Calculated properties

NaDySeS (R3m) was studied in r2SCAN, where its conduction-band effective mass parallel to the ab plane equals 0.47 m0 and its m_e* along c equals 0.71 m0.

Within HSE06, K2Mn2CrO6 (C2) is found to have a computed E_g (direct) of 3.00 eV.

Ag3TcBr2F6 (C2/m) was studied in r2SCAN, where its cell volume per atom equals 17.9 Å³/atom.

Within r²SCAN+U, MgSnVF6 (P-31c) is found to have a conduction-band effective mass of 0.88 m0.